{"compound": "orthorhombic Ba₃GaS₄Br", "space_group": "#62", "method": "r2SCAN+rVV10", "remark": "without LO-TO splitting", "highest phonon wavenumber at q = 0 (without LO–TO splitting) [cm^-1]": 390}